interstitial K in amorphous CaMgSi₂O₆, q = 0, cell-to-cell mean / r²SCAN+rVV10 on r²SCAN geometries (remark: not checked against measurements; a learned potential made the glass; charge or spin leaves the guest in some cells; a lower path may be missing) / barrier to migrate 10 Å from its lowest site: 2.12 eV
extra iridium atom in CH₂-bridged organosilicate glass (SiCOH) with a CH₂ bridge fraction of 0.25, q = 0, cell-to-cell mean / DD-PBE0 on r²SCAN geometries (remark: not checked against measurements; the glass is a bond-switching model; a saddle is unconfirmed; a lower path may be missing) / barrier to migrate 10 Å from its lowest site: 3.10 eV
Ir dissolved interstitially in amorphous silicon nitride SiN:H with 20% H, q = +1, cell-to-cell mean / DD-PBE0 on r²SCAN geometries (remark: not checked against measurements; the glass is a bond-switching model; a lower path may be missing) / barrier to migrate 10 Å from its lowest site: 4.24 eV
interstitial Co in amorphous GeSe, q = +1, cell-to-cell mean / DD-PBE0 on r²SCAN geometries (remark: not checked against measurements; a learned potential made the glass; charge or spin leaves the guest in some cells; an electronic state is unsure) / barrier to migrate 10 Å from its lowest site: 1.47 eV
interstitial In in amorphous HfO₂, q = +3, cell-to-cell mean / HSE06 on r²SCAN geometries (remark: not checked against measurements; a learned potential made the glass; a lower path may be missing) / barrier to migrate 10 Å from its lowest site: 3.73 eV